First-principles data

monoclinic Al$_3$InP$_2$As$_2$ (Pm) was studied in GFN1-xTB (tight binding), where its mixing energy relative to In$_2$PAs and Al$_2$PAs in the R3m structure equals -151.9 meV per atom. monoclinic AlInPAs (Pm) was studied in LDA (remark: doubtful: it includes the strain energy of another functional's geometry), where its mixing energy relative to In$_2$PAs and Al$_2$PAs in the R3m structure equals 8.029 meV per atom.